Calculated properties

When 4H-BAs (thickness 20 µm, doping 3.7e15 cm⁻³) is calculated with PBE electron-phonon scattering with PBE bands corrected to HSE06, in an energy-diffusion equation, the electron drift velocity at the onset of breakdown is 0.866 10⁷ cm/s.

When GaP with a thickness of 1.7 µm and a doping concentration of 1 × 10¹⁵ cm⁻³ is calculated with PBE phonon scattering with HSE06-matched bands in an energy-diffusion equation, the electron drift velocity at the onset of breakdown is 0.734 10⁷ cm/s.